HSE06-D3(BJ)//r2SCAN+rVV10 with a CCSD(T) cluster correction run on hydroxylated (101) face of α-cristobalite (SiO₂) bearing 4.9 Q³ silanols per nm², etch step (*O)2(*S)SiF + HF(g) + HF(g) → (*O)2SiF2 + *SH + HF(g) (HF breaking the Si-S back bond, with a second HF as the proton's relay; S in place of one of the site's O neighbours), 1.63 nm² slab model (remark: r2SCAN+rVV10 missed its lab check on barriers) finished: activation energy from the adsorbed state = 1.73 eV, E_TS (relative to separated reactants) = 0.70 eV, transition-state energy relative to the adsorbed products = 1.01 eV